DFT results

According to HSE06, the (101) face of Zr2N2O in I4/mmm (11.3 Å film) has a surface energy per unit area of 1.03 J/m^2.
At the SevenNet-l3i5 (machine-learned potential) level, the (110) face of PdCoV2 in P4/mmm (7.4 Å film) shows a surface energy per unit area of 2.38 J/m^2.